We ran r²SCAN on r²SCAN+rVV10 geometries on a surface Mo atom (bonded to 10 Mo, and to S of the adsorbate; level with the adsorbate-free surface's top heavy atom; one of 2 alike) beside intact adsorbed BuSH on bare Mo(110) (coverage 0.89 per nm²) (remark: at best metastable, as a reacted form is lower) and found that its ground-state QTAIM charge of Mo is 0.12 e, its QTAIM charge of Mo in the presence of the core hole, including the hole's charge is -0.32 e and its range of initial-state Mo 3d5/2 core-level shifts among like atoms (max − min) is 0.06 eV.
We ran LAK on LaIr₅ in P6/mmm, #191 (r2SCAN-optimized geometry) and found that its ballistic-limit conductance per cross-sectional area, current crossing the (0001) plane is 1.11 ×10¹⁵ S/m², its ballistic-limit conductance per cross-sectional area, current crossing the (101̄0) plane is 0.803 ×10¹⁵ S/m², its ballistic-limit conductance per cross-sectional area, current crossing the (112̄0) plane is 0.825 ×10¹⁵ S/m² and its ballistic-limit conductance per cross-sectional area, current crossing the (101̄1) plane is 1.05 ×10¹⁵ S/m².
We ran PBE0-D3(BJ)//ωB97X-D3(BJ) on gaseous Si(OMe)(OEt) (name: ethoxo(methoxo)silicon) (remark: not checked against measurements; more diffuse functions might bind the anion more; the ion is at best metastable) and found that its adiabatic electron affinity (AEA) is -0.08 eV and its vertical detachment energy (VDE) of the anion is 0.25 eV.
When the splitting of Si(OH)₂F-OSiH₃ (SiO₂ model cluster) at the Si–O bond by H₂O₂ (its O–O bond remaining unbroken) under aqueous conditions (plus 3 explicit H2O, etchant conc. 1 M, proceeding associatively) is calculated with r²SCAN-D4/SMD//B3LYP-D4 (remark: this method missed its lab check), the free energy of the pre-reaction complex with respect to the isolated reactants at 25 °C is 10.3 kJ/mol, the Gibbs free energy at 25 °C of adduct intermediate Int1 referenced to the infinitely separated reactants is 44.6 kJ/mol, the G(TS2) − G(separated reactants) for H transfer at 25 °C is 63.2 kJ/mol, the Gibbs energy ΔG of the 2nd intermediate (addition complex) relative to the infinitely separated reactants at 25 °C is 64.8 kJ/mol, the Gibbs free energy of TS3 (Si-O bond cleavage) relative to the separated reactants at 25 °C is 70.4 kJ/mol and the Gibbs free energy of the product complex relative to the separated reactants at 25 °C is 37.9 kJ/mol.
We ran r²SCAN+rVV10 on initially unpassivated copper (110) surface with sulfur adsorbed to an areal density of 8.4 atoms/nm² (simulation cell with a 0.72 nm² cross-section parallel to the surface) (remark: a rebuilt layer, which a real surface needn't reach) and found that its mean Bader charge before the modification, lifted surface Cu bonded to 3 S of the added atoms is 0.00 e and its average Bader charge after modification on lifted surface Cu bonded to 3 added S is 0.51 e.
We ran transition-state theory on HSE06-D3(BJ)//r²SCAN+rVV10 on bis(ethylcyclopentadienyl)ruthenium adsorbed on a full inhibitor layer of bis(dimethylamino)dimethylsilane (bound by SiMe2(NMe2)2 + 2 H* → SiC4H13N* + C2H7N; 2.0 per nm²), less one molecule per cell, on a-WO₃ surface (4.1 OH nm⁻²) representing the native oxide of tungsten (cell footprint 1.46 nm²) (remark: not checked against measurements; one patch of a glass that a learned potential made; with estimated vibrations) and found that its molecular desorption activation energy from the local Arrhenius slope at 250 °C is 1.08 eV, its log10 of the molecular desorption rate constant in s⁻¹ at 150 °C is 5.4, its log10 of the molecular desorption rate constant in s⁻¹ at 250 °C is 7.9 and its log10 of the molecular desorption rate constant in s⁻¹ at 350 °C is 9.5.
When a single gas-phase pair of neutral Si and As atoms (collision: head-on, energy: CM frame, electronic state: lowest found) is calculated with scalar-relativistic MP2 (remark: not checked against measurements), the apsis of the collision at 1 eV is 1.638 Å, the apsis of the collision at 3 eV is 1.572 Å, the apsis of the collision at 10 eV is 1.426 Å, the apsis of the collision at 30 eV is 1.214 Å, the apsis of the collision at 100 eV is 0.930 Å and the apsis of the collision at 300 eV is 0.702 Å.
We ran harmonic transition-state theory on optB88-vdW//rev-vdW-DF2 on cyclo[C(CH₂CH₃)CH₂CH₂CH₂CH]* → cyclo[C(CH₂CH₃)CH₂CH₂CHCH]* + H* on Ru/Si-terminated CsCl-type RuSi(110) (remark: the same calculation in rev-vdW-DF2 missed its lab check on barriers) and found that its log10 k_fwd (s⁻¹) at 200 °C is 3.6, its log10 k_fwd (s⁻¹) at 300 °C is 5.2, its log10 k_fwd (s⁻¹) at 400 °C is 6.3, its log10 of the site-normalized backward rate constant in s⁻¹ at unit coverages, 300 °C is 7.1 and its log10 of the reactive sticking coefficient at 300 °C is -5.2.
We ran binary-encounter-Bethe (BEB) theory on Hartree-Fock orbitals with an ωB97M-V threshold on gaseous InH(OMe)2 (name: hydridodimethoxoindium) (remark: not checked against measurements) and found that its total electron-impact ionization cross section Q_ion(70 eV) is 13.1 Å², its total electron-impact ionization cross section Q_ion(100 eV) is 13.1 Å², its total electron-impact ionization cross section Q_ion(200 eV) is 11.0 Å², its total electron-impact ionization cross section Q_ion(500 eV) is 6.79 Å² and its total electron-impact ionization cross section Q_ion(1000 eV) is 4.21 Å².
We ran r²SCAN on HSE06 geometries on Mg on Zn's site next to a vacancy of Zn in wurtzite ZnO in P63mc (charge -1, spin 1/2, about Cs symmetry) and found that its net unpaired spin on all magnesium atoms combined is 0.00 electrons, its net unpaired spin on all oxygen atoms combined is 0.91 electrons and its net unpaired spin on all zinc atoms combined is 0.09 electrons.
When the band of the rock of CH3 bonded to Si (the highest in wavenumber of 3 such; 2 modes per cell) at the reacting site before the step O-H* + O-SiMe2(NMe2)* → (O)2SiMe2* + HNMe2 (earlier: SiMe2(NMe2)2 binds at O-H and loses NMe2 as HNMe2) on amorphous SiO₂ with 4.1 OH/nm² (cell covering 1.5 square nanometres) is calculated with r²SCAN+rVV10 (remark: such values missed their lab check in r2SCAN+rVV10; one small patch, and a learned potential made the glass), the intensity-weighted average harmonic wavenumber is 842 cm-1 and the harmonic vibrational frequency upon H-to-D isotopic substitution is 741 cm-1.
We ran r²SCAN on Hf₀.₅Zr₀.₅O₂:Y,Ce (P21/c monoclinic), Y on 12.5% and Ce on 6.25% of cation sites, compensating vacancies on 3.12% of O sites (zero stress, one Hf₁₃Zr₁₃Y₄Ce₂O₆₂ special quasirandom structure (SQS)) (remark: not checked against measurements; the polar phase is strongly distorted; a more distorted form of the stress-free polar phase is lower; the monoclinic phase is strongly distorted) and found that its relative energy with respect to the ferroelectric Pca2_1 phase is -17.2 meV per formula unit.
We ran LAK on r²SCAN geometries on an O atom (bonded to 4 In; 3.37 Å from the defect) at an O vacancy holding one H (charge -1; as H on metal; the missing O was bonded to 1 In, 1 Ga and 1 Zn; nearest metals In at 1.7 Å, In at 2.0 Å, In at 2.3 Å, Zn at 2.3 Å and Zn at 3.7 Å) in amorphous In-Ga-Zn oxide (In:Ga:Zn = 5:1:6) (remark: such values missed their lab check; a learned potential made the glass; the structure isn't a minimum in HSE06; metals trap two of the electrons, and in HSE06 such forms are almost never as stable as charge +1) and found that its ¹⁷O C_Q is 1.94 MHz.
When CCO adsorbed on Rh(211) with an O precoverage of 5.6 nm⁻² (1.07 nm² of surface per periodic cell) is calculated with optB88-vdW//rev-vdW-DF2 (remark: the same calculation in rev-vdW-DF2 missed its lab check on clean surfaces; the search may have missed a lower arrangement of the layer), the formation energy (gas-phase references: CH₄, H₂O, H₂) is 2.87 eV and the shift in adsorption energy vs. the clean surface (positive if weaker) is 0.35 eV.
When the reaction O-H* + CoCp(CO)2 → O-Co(CO)2* + CpH (CoCp(CO)2 = dicarbonyl(cyclopentadienyl)cobalt) on Cu2O(100) with 5.6 bridging OH per nm² (a model of copper's native oxide) (1.43 nm² cell) is calculated with r²SCAN+rVV10 (remark: a structure isn't fully relaxed), the Co–O bond length of the newly formed bond in the product is 1.74 Å.
We ran r²SCAN+rVV10 on Ta_3 on Si(111):CH₃, one CH₃ per outermost Si atom (lowest-energy flat-lying configuration) and found that its smallest Ta-Ta separation within the cluster is 2.41 Å, its minimum distance to surface H atoms is 2.12 Å, its cluster net charge from Bader analysis is 0.50 e, its Hirshfeld net spin population N↑ − N↓ of the cluster is 0.7 Bohr magnetons and its cluster–support adhesion energy, E_adh (gas-phase cluster fixed in the adsorbed geometry as reference, positive for binding) is 1.03 eV.
When the dissociation of adsorbed CH₂ into adsorbed CH and H on Ru(101̄5) is calculated with harmonic transition-state theory on RPBE//rev-vdW-DF2, the log10 k_fwd (s⁻¹) at 200 °C is 10.5, the log10 k_fwd (s⁻¹) at 300 °C is 11.0, the log10 k_fwd (s⁻¹) at 400 °C is 11.3 and the log10 of the site-normalized backward rate constant in s⁻¹ at unit coverages, 300 °C is 5.9.
When a free-standing (100) film of 6 cation layers cut from antipolar orthorhombic (Pbca) ZrO2 (indexed on a 10.1 × 5.3 × 5.1 Å cell, with 2 × (O added as a peroxide) on each face per 27 Å² cell) is calculated with HSE06 on r²SCAN+rVV10 geometries (remark: not checked against measurements), the surface energy (mean of both faces, relative to the crystal and free O2 at 0 K) is 2.1 J m⁻², the relative energy (references: bulk monoclinic P21/c and free O₂, 0 K) is 633.8 meV per cation, the bulk energy of the parent phase with respect to monoclinic P21/c bulk is 55.1 meV per cation, the peroxide formation energy per added O, referenced to the clean slab and O₂ (negative = exothermic) is 0.273 eV, the size of the vacuum-level shift from one face to the other is 0.00 eV and the ionisation potential shift relative to the clean slab (measured from the bulk valence band maximum, averaged over the two faces) is 1.83 eV.
When a Ga atom (bonded to 4 O; 3.61 Å from the defect) at an O vacancy (charge 0; the missing O was bonded to 1 In, 1 Ga and 1 Zn; nearest metals In at 1.6 Å, Ga at 1.7 Å, Zn at 2.2 Å, Zn at 3.0 Å and Ga at 3.6 Å) in amorphous InGaZnO4 is calculated with LAK on r²SCAN geometries (remark: such values missed their lab check; a learned potential made the glass), the ⁷¹Ga C_Q is -13.6 MHz.
We ran RPBE on rescaled r²SCAN geometries on an unsupported Ø 1.2 nm nanowire with [101̄0] axial orientation, made of MoP in P6̄m2, #187 (modeled as a periodic Mo₂₂P₂₂ cell of 44 atoms) (remark: this method missed its lab check on elements' work functions) and found that its workfunction ϕ is 4.24 eV.
When substitutional Ga on the Ge site at the (111) extrinsic stacking fault in Ge in Fd3̄m, #227 (net charge 0, dopant plus its carrier, as at high doping levels) is calculated with r²SCAN (VASP) (remark: not checked against measurements), the E_seg at the site nearest the fault plane, negative for binding is -0.012 eV and the minimum segregation energy among sites near the fault, negative if attractive is -0.014 eV.
When the gas-phase dissociation SiEtCl3 → SiEtCl2 + Cl is calculated with B2GP-PLYP-D3(BJ)//ωB97X-D3(BJ) (remark: not checked against measurements), the bond dissociation energy (BDE) at 0 K is 4.73 eV.
We ran CCSD(T)//ωB97X-D3(BJ) on the gas-phase dissociative ionization e⁻ + GeH4 → GeH3 + H⁺ + 2 e⁻ (remark: not checked against measurements) and found that its thermodynamic threshold energy at 0 K is 17.21 eV.
When the reaction Ti(CH3CH(CH2)CH3)Br3* → Ti(CH3C(CH2)CH3)Br3* + H* on Al-terminated γ-TiAl(110) is calculated with harmonic transition-state theory on r²SCAN+rVV10//rev-vdW-DF2 (remark: the same calculation in rev-vdW-DF2 missed its lab check on barriers; the slab's lower magnetic state isn't used; further bonds break past the saddle), the log10 k_fwd (s⁻¹) at 200 °C is 5.3, the log10 k_fwd (s⁻¹) at 300 °C is 6.6, the log10 k_fwd (s⁻¹) at 400 °C is 7.6 and the log10 of the site-normalized backward rate constant in s⁻¹ at unit coverages, 300 °C is 7.5.
When an extra Na atom in organosilicate glass (SiCOH) with one methyl group to each Si (average of the lowest-energy sites of the cells) is calculated with HSE06 on r²SCAN geometries (remark: not checked against measurements; the glass is a bond-switching model), the (0/+) thermodynamic transition level above the valence band edge is 5.80 eV.
We ran rev-vdW-DF2 on r²SCAN+rVV10 geometries on the reaction Si-O + H2O → Si-OH + H-O of one molecule with one Si-O bond in Si₄O₅N₂ with an amorphous structure (attack at the Si of one SiO3N1 unit, 1.62 Å bond taken as typical, leaving O shared by 2 Si with a bridging angle of 124°) (remark: the same calculation in r2SCAN+rVV10 missed its lab check on reaction energies; a learned potential made the glass; the attacked bond doesn't fully break) and found that its reaction energy relative to the gas-phase molecule and the pristine glass (negative = exothermic) is 1.11 eV.
When dissociative electron ionisation of an isolated CF₃Cl molecule into CF₃⁺, atomic chlorine and 2 outgoing electrons is calculated with r²SCAN-D4//ωB97X-D3(BJ), the thermodynamic threshold energy at 0 K is 12.70 eV.
When a surface Al atom (bonded to 5 O, and to O of the adsorbate; 1.9 Å below the adsorbate-free surface's top heavy atom) beside intact adsorbed HCOOH on amorphous Al₂O₃ with 7.2 OH groups/nm² (surface coverage 0.90 nm⁻²) is calculated with r²SCAN on r²SCAN+rVV10 geometries (remark: one small patch, and a learned potential made the glass; the surface is metastable, as it has a lower form; at best metastable, as a reacted form is lower), the ground-state QTAIM charge of Al is 2.52 e and the QTAIM charge of Al in the presence of the core hole, including the hole's charge is 2.97 e.
We ran transition-state theory on r²SCAN+rVV10 on the reaction RuCp2 → C10H9Ru* + H* (by C-H scission, on the surface's metal atoms; RuCp2 = bis(cyclopentadienyl)ruthenium) at a full inhibitor layer of aniline (bound by aniline → C6H6N* + ½ H2; 4.5 per nm²), less one molecule per cell, on clean TiN(100) (1.78 nm² surface unit cell, gas-phase pressure of 10 Pa) (remark: not checked against measurements; an unconfirmed saddle; other bonds change too; with estimated vibrations) and found that its log k_b (base 10, backward reaction, s⁻¹) at 250 °C is 11.1.
We ran scalar-relativistic r²SCAN on a single gas-phase pair of neutral Rb and Ag atoms (lowest-energy electronic state found) and found that its highest occupied orbital eigenvalue ε_H at 0.3 Å is -3.22 eV, its highest occupied orbital eigenvalue ε_H at 0.35 Å is -3.10 eV, its highest occupied orbital eigenvalue ε_H at 0.4 Å is -2.12 eV, its highest occupied orbital eigenvalue ε_H at 0.45 Å is -2.62 eV, its highest occupied orbital eigenvalue ε_H at 0.5 Å is -3.29 eV and its highest occupied orbital eigenvalue ε_H at 0.6 Å is -2.45 eV.
We ran rev-vdW-DF2//r²SCAN+rVV10 on the reaction OH(surface) + 1/2 Br2(g) → Br(surface) + 1/2 O2(g) + 1/2 H2(g) on amorphous HfO₂ surface with a starting OH density of 6.7 nm⁻², of which 6.7 nm⁻² has been replaced by bromine (simulation cell with a 1.20 nm² cross-section parallel to the surface) (remark: not checked against measurements; a rebuilt layer, which a real surface needn't reach; one patch of a glass that a learned potential made) and found that its mean energy change of the reaction on going from zero to this coverage is 1.90 eV.
We ran ωB97M-V//ωB97X-D3(BJ) on the gas-phase dissociative electron attachment e⁻ + ZnMeCl → ZnCl⁻ + CH3 (remark: not checked against measurements) and found that its thermodynamic threshold energy at 0 K is 1.07 eV.